DFT results

## PoS (P1)
r2SCAN+rVV10 results
formation energy from the elements: -0.01 eV atom⁻¹

## Bi4O4I3Cl (#38)
r2SCAN+rVV10 results
formation energy from the elements: -1.19 eV atom⁻¹

## Ba2AlS4 (P-1)
r2SCAN+rVV10 results
formation energy from the elements: -1.97 eV atom⁻¹

## Au0.746Pt0.254 (Fm-3m), random alloy
r²SCAN results
formation energy from the elements: 0.02 eV atom⁻¹

## Cu2SiSeS2 (Imm2)
r²SCAN results
formation energy from the elements: -0.49 eV atom⁻¹

## Ta0.75Cr0.25 (Im-3m), random alloy
r²SCAN results
formation energy from the elements: 0.12 eV atom⁻¹

## LaNi0.25Fe0.75O3 (#167), chemically disordered alloy
r2SCAN+U results
remark: One of its two starts of the spins gave no result, and may have been far lower, so its energies are only upper limits
formation energy from the elements: -2.73 eV atom⁻¹

## PdCaBa (#51)
r2SCAN+rVV10 results
formation energy from the elements: -0.41 eV atom⁻¹